OsPb (P2<sub>1</sub>3) by r²SCAN -> cell volume per atom 19.1 Å³ per atom
ordered Ba<sub>0.5</sub>Sr<sub>0.5</sub>ZrO<sub>3</sub> (Amm2), +0.5% uniaxial strain along [001] by LDA -> electron effective mass m* 0.52 m₀
Na<sub>2</sub>MnGeS<sub>4</sub> (I-42m), -2.4% biaxial strain in the (110) plane by GGA-PBEsol -> cell volume per atom 19.1 Å³ per atom
LuBiAl<sub>2</sub>O<sub>6</sub> (R3), -1.2% biaxial strain in the (0001) plane by GGA-PBE -> (0001) out-of-plane strain 0.726 %